Simulation summary

Task: estimate the HSE06 on r²SCAN+rVV10 geometries result for a 5-layer stack of H-MoTe2 in AbA BcB AbA CaC AbA stacking (stacking notation starts at the bottom, capitals mark anions) (remark: not checked against measurements).
Answer: conduction band edge at a fraction 0.60 of the path from Γ to K with respect to the vacuum level above the slab -3.808 eV, CBM weight on layer 1 from the bottom 4 %, CBM weight on layer 2 from the bottom 12 %, CBM weight on layer 3 from the bottom 30 %, CBM weight on layer 4 from the bottom 41 % and CBM weight on layer 5 from the bottom 13 %